tetragonal erbium platinum silicide (ErPt₂Si₂) (space group I4/mmm) / DFT-r2SCAN / absorption of a small sphere in water (400 to 700 nm) 22 μm²/μm³ / absorption of a small sphere in water (700 to 1350 nm) 5.8 μm²/μm³
tetragonal Au₆GaBi intermetallic (space group P4/mmm) / DFT-r2SCAN / quadrupole coupling size (Bi) 212 MHz / highest NQR line (Bi) 35.4 MHz
monoclinic TlCu₂IBr₂ (space group P2₁/m) / r²SCAN+rVV10 / calculated least direct gap with spin-orbit coupling 2.16 eV
cubic MgPdCuIn intermetallic (space group F-43m) / DFT-r2SCAN / elastic constant (C11) 128 GPa / elastic constant (C12) 98.7 GPa / elastic constant (C44) 67.8 GPa
MgZr2Mo (space group P4/mmm) / DFT-r2SCAN / shear modulus 27.5 GPa / Young's modulus 74.7 GPa / Poisson ratio 0.36 / density 6.08 g/cm³ / hydrostatic bulk modulus 77.6 GPa / universal anisotropy index 1.7
NaZn2GaO4 (space group I-42m) / DFT-HSE06 / calculated band gap 3.35 eV
orthorhombic barium neptunium nitride (Ba₂NpN₃) (space group Cmme) / DFT-r2SCAN / electrons per atom (filled shells, Ba 5p) 5.9 / band centre from the valence band top (filled shells, Ba 5p) -12.99 eV / electrons per atom (filled shells, Np 6d) 2.2 / band centre from the valence band top (filled shells, Np 6d) -2.89 eV / electrons per atom (filled shells, Np 5f) 4.0 / band centre from the valence band top (filled shells, Np 5f) -1.19 eV
monoclinic Cd₂Sn₂As₃P (space group C2) / GW (G0W0 from HSE06) / calculated least direct gap 0.59 eV / quasiparticle weight at valence top 0.75 / quasiparticle weight at conduction bottom 0.77 / calculated band gap with spin-orbit coupling 0.54 eV / calculated least direct gap with spin-orbit coupling 0.54 eV